Relaxed structures from a DFT study of Mo2C (Pbcn); ζ-Fe2N-type structure, axes a < c < b, in shear on (100) along [001]

They can include metastable forms, forms that only their symmetry keeps from distorting, and reference structures, such as a clean host or a free molecule. Many lattices were held, and may come from another functional.

The crystal (Mo2C), relaxed in r2SCAN with its shear strain held at 1.4% and its other strains free:
{"group": "P2/c", "cell": {"a": 4.724, "b": 6.053, "c": 5.211, "beta": 90.8}, "sites": [["C", "2e", 0, 0.3782, 0.25], ["C", "2f", 0.5, 0.123, 0.75], ["Mo", "4g", 0.2453, 0.1213, 0.4191], ["Mo", "4g", 0.2549, 0.3774, 0.9219]]}

The crystal (Mo2C), relaxed in r2SCAN with its shear strain held at 3.5% and its other strains free:
{"group": "P2/c", "cell": {"a": 4.732, "b": 6.052, "c": 5.208, "beta": 92.0}, "sites": [["C", "2e", 0, 0.3792, 0.75], ["C", "2f", 0.5, 0.1241, 0.25], ["Mo", "4g", 0.2454, 0.1204, 0.917], ["Mo", "4g", 0.2549, 0.3765, 0.4238]]}

The crystal (Mo2C), relaxed in r2SCAN with its shear strain held at 7% and its other strains free:
{"group": "P2/c", "cell": {"a": 4.761, "b": 6.047, "c": 5.199, "beta": 93.98}, "sites": [["C", "2e", 0, 0.3807, 0.25], ["C", "2f", 0.5, 0.1262, 0.75], ["Mo", "4g", 0.2461, 0.119, 0.4128], ["Mo", "4g", 0.2551, 0.3749, 0.9272]]}

The crystal (Mo2C), relaxed in r2SCAN with its shear strain held at 10.5% and its other strains free:
{"group": "P2/c", "cell": {"a": 4.81, "b": 6.04, "c": 5.18, "beta": 95.92}, "sites": [["C", "2e", 0, 0.3822, 0.25], ["C", "2f", 0.5, 0.129, 0.75], ["Mo", "4g", 0.2473, 0.118, 0.4078], ["Mo", "4g", 0.2562, 0.3737, 0.9312]]}

The crystal (Mo2C), relaxed in r2SCAN with its shear strain held at 14% and its other strains free:
{"group": "P2/c", "cell": {"a": 4.881, "b": 6.027, "c": 5.153, "beta": 97.79}, "sites": [["C", "2e", 0, 0.3837, 0.25], ["C", "2f", 0.5, 0.1326, 0.75], ["Mo", "4g", 0.2487, 0.117, 0.402], ["Mo", "4g", 0.2584, 0.3733, 0.9357]]}

The crystal (Mo2C), relaxed in r2SCAN with its shear strain held at 15.75% and its other strains free:
{"group": "P2/c", "cell": {"a": 4.925, "b": 6.018, "c": 5.137, "beta": 98.69}, "sites": [["C", "2e", 0, 0.3841, 0.25], ["C", "2f", 0.5, 0.1348, 0.75], ["Mo", "4g", 0.2496, 0.1161, 0.3984], ["Mo", "4g", 0.2606, 0.3742, 0.9389]]}

The crystal (Mo2C), relaxed in r2SCAN with its shear strain held at 21% and its other strains free:
{"group": "P2/c", "cell": {"a": 5.066, "b": 5.983, "c": 5.099, "beta": 101.29}, "sites": [["C", "2e", 0, 0.3812, 0.25], ["C", "2f", 0.5, 0.1445, 0.75], ["Mo", "4g", 0.2528, 0.1085, 0.3879], ["Mo", "4g", 0.2686, 0.3814, 0.9537]]}

The crystal (Mo2C), relaxed in r2SCAN with its shear strain held at 19.25% and its other strains free:
{"group": "P2/c", "cell": {"a": 5.021, "b": 5.999, "c": 5.104, "beta": 100.43}, "sites": [["C", "2e", 0, 0.3831, 0.25], ["C", "2f", 0.5, 0.1403, 0.75], ["Mo", "4g", 0.2515, 0.1122, 0.3914], ["Mo", "4g", 0.2661, 0.3783, 0.9481]]}

The crystal (Mo2C), relaxed in r2SCAN with its shear strain held at 17.5% and its other strains free:
{"group": "P2/c", "cell": {"a": 4.974, "b": 6.008, "c": 5.118, "beta": 99.56}, "sites": [["C", "2e", 0, 0.3843, 0.75], ["C", "2f", 0.5, 0.1372, 0.25], ["Mo", "4g", 0.2504, 0.1148, 0.8951], ["Mo", "4g", 0.2633, 0.3759, 0.4436]]}

The crystal (Mo2C), relaxed in PBEsol with its shear strain held at 1.4% and its other strains free:
{"group": "P2/c", "cell": {"a": 4.708, "b": 6.008, "c": 5.178, "beta": 90.8}, "sites": [["C", "2e", 0, 0.3777, 0.75], ["C", "2f", 0.5, 0.1236, 0.25], ["Mo", "4g", 0.2456, 0.1216, 0.9189], ["Mo", "4g", 0.2545, 0.3771, 0.4216]]}

The crystal (Mo2C), relaxed in PBEsol with its shear strain held at 3.5% and its other strains free:
{"group": "P2/c", "cell": {"a": 4.716, "b": 6.008, "c": 5.175, "beta": 92.0}, "sites": [["C", "2e", 0, 0.3787, 0.25], ["C", "2f", 0.5, 0.1247, 0.75], ["Mo", "4g", 0.2458, 0.1206, 0.4168], ["Mo", "4g", 0.2545, 0.3761, 0.9236]]}

The crystal (Mo2C), relaxed in PBEsol with its shear strain held at 7% and its other strains free:
{"group": "P2/c", "cell": {"a": 4.745, "b": 6.003, "c": 5.166, "beta": 93.98}, "sites": [["C", "2e", 0, 0.3802, 0.25], ["C", "2f", 0.5, 0.1269, 0.75], ["Mo", "4g", 0.2464, 0.1192, 0.4128], ["Mo", "4g", 0.2546, 0.3745, 0.927]]}

The crystal (Mo2C), relaxed in PBEsol with its shear strain held at 10.5% and its other strains free:
{"group": "P2/c", "cell": {"a": 4.794, "b": 5.994, "c": 5.148, "beta": 95.92}, "sites": [["C", "2e", 0, 0.3816, 0.25], ["C", "2f", 0.5, 0.1298, 0.75], ["Mo", "4g", 0.2473, 0.1178, 0.4082], ["Mo", "4g", 0.2554, 0.3733, 0.9309]]}

The crystal (Mo2C), relaxed in PBEsol with its shear strain held at 14% and its other strains free:
{"group": "P2/c", "cell": {"a": 4.863, "b": 5.981, "c": 5.122, "beta": 97.79}, "sites": [["C", "2e", 0, 0.3831, 0.25], ["C", "2f", 0.5, 0.1335, 0.75], ["Mo", "4g", 0.2484, 0.1164, 0.4031], ["Mo", "4g", 0.2571, 0.3726, 0.9355]]}

The crystal (Mo2C), relaxed in PBEsol with its shear strain held at 15.75% and its other strains free:
{"group": "P2/c", "cell": {"a": 4.905, "b": 5.972, "c": 5.108, "beta": 98.69}, "sites": [["C", "2e", 0, 0.3833, 0.25], ["C", "2f", 0.5, 0.1356, 0.75], ["Mo", "4g", 0.2494, 0.1156, 0.4], ["Mo", "4g", 0.2587, 0.3733, 0.9384]]}

The crystal (Mo2C), relaxed in PBEsol with its shear strain held at 21% and its other strains free:
{"group": "P2/c", "cell": {"a": 5.042, "b": 5.937, "c": 5.071, "beta": 101.3}, "sites": [["C", "2e", 0, 0.3812, 0.75], ["C", "2f", 0.5, 0.1455, 0.25], ["Mo", "4g", 0.2535, 0.11, 0.8891], ["Mo", "4g", 0.2649, 0.3785, 0.4508]]}

The crystal (Mo2C), relaxed in PBEsol with its shear strain held at 17.5% and its other strains free:
{"group": "P2/c", "cell": {"a": 4.952, "b": 5.961, "c": 5.091, "beta": 99.57}, "sites": [["C", "2e", 0, 0.3837, 0.25], ["C", "2f", 0.5, 0.1381, 0.75], ["Mo", "4g", 0.2505, 0.1147, 0.3966], ["Mo", "4g", 0.2607, 0.3744, 0.9422]]}

The crystal (Mo2C), relaxed in RPBE with its shear strain held at 1.4% and its other strains free:
{"group": "P2/c", "cell": {"a": 4.765, "b": 6.086, "c": 5.245, "beta": 90.8}, "sites": [["C", "2e", 0, 0.3774, 0.25], ["C", "2f", 0.5, 0.1238, 0.75], ["Mo", "4g", 0.2465, 0.1217, 0.419], ["Mo", "4g", 0.2536, 0.3771, 0.9216]]}

The crystal (Mo2C), relaxed in RPBE with its shear strain held at 3.5% and its other strains free:
{"group": "P2/c", "cell": {"a": 4.773, "b": 6.085, "c": 5.243, "beta": 92.0}, "sites": [["C", "2e", 0, 0.3783, 0.25], ["C", "2f", 0.5, 0.1249, 0.75], ["Mo", "4g", 0.2467, 0.1208, 0.4169], ["Mo", "4g", 0.2536, 0.3761, 0.9235]]}

The crystal (Mo2C), relaxed in RPBE with its shear strain held at 7% and its other strains free:
{"group": "P2/c", "cell": {"a": 4.801, "b": 6.081, "c": 5.234, "beta": 93.98}, "sites": [["C", "2e", 0, 0.3798, 0.75], ["C", "2f", 0.5, 0.1269, 0.25], ["Mo", "4g", 0.2473, 0.1194, 0.913], ["Mo", "4g", 0.2537, 0.3746, 0.4268]]}

The crystal (Mo2C), relaxed in RPBE with its shear strain held at 10.5% and its other strains free:
{"group": "P2/c", "cell": {"a": 4.851, "b": 6.074, "c": 5.217, "beta": 95.92}, "sites": [["C", "2e", 0, 0.3811, 0.25], ["C", "2f", 0.5, 0.1296, 0.75], ["Mo", "4g", 0.2484, 0.1183, 0.4084], ["Mo", "4g", 0.2544, 0.3734, 0.9306]]}

The crystal (Mo2C), relaxed in RPBE with its shear strain held at 14% and its other strains free:
{"group": "P2/c", "cell": {"a": 4.92, "b": 6.062, "c": 5.192, "beta": 97.79}, "sites": [["C", "2e", 0, 0.3826, 0.25], ["C", "2f", 0.5, 0.1332, 0.75], ["Mo", "4g", 0.2497, 0.1171, 0.4032], ["Mo", "4g", 0.256, 0.3727, 0.935]]}

The crystal (Mo2C), relaxed in RPBE with its shear strain held at 15.75% and its other strains free:
{"group": "P2/c", "cell": {"a": 4.962, "b": 6.052, "c": 5.178, "beta": 98.7}, "sites": [["C", "2e", 0, 0.3828, 0.25], ["C", "2f", 0.5, 0.1354, 0.75], ["Mo", "4g", 0.2507, 0.1165, 0.3999], ["Mo", "4g", 0.2579, 0.3736, 0.9379]]}

The crystal (Mo2C), relaxed in RPBE with its shear strain held at 21% and its other strains free:
{"group": "P2/c", "cell": {"a": 5.101, "b": 6.018, "c": 5.143, "beta": 101.31}, "sites": [["C", "2e", 0, 0.3807, 0.25], ["C", "2f", 0.5, 0.1444, 0.75], ["Mo", "4g", 0.2546, 0.1107, 0.3889], ["Mo", "4g", 0.2649, 0.3793, 0.9506]]}

The crystal (Mo2C), relaxed in RPBE with its shear strain held at 17.5% and its other strains free:
{"group": "P2/c", "cell": {"a": 5.011, "b": 6.042, "c": 5.162, "beta": 99.58}, "sites": [["C", "2e", 0, 0.3832, 0.25], ["C", "2f", 0.5, 0.1376, 0.75], ["Mo", "4g", 0.2519, 0.1156, 0.3964], ["Mo", "4g", 0.2602, 0.3748, 0.9418]]}
